r2SCAN+rVV10 predicts that GaN in the flat-layer P6_3/mmc-type hexagonal structure (planarity imposed), with Mg on 16.7% and Si on 16.7% of cation sites (clamped to the wurtzite phase's (0001) plane at 0% biaxial strain, one quasi-random Ga32Mg8Si8N48 cell) has an effective number of nearest neighbors of N of 3.2 and a mean interatomic distance from N to its bonded neighbors of 1.835 Å.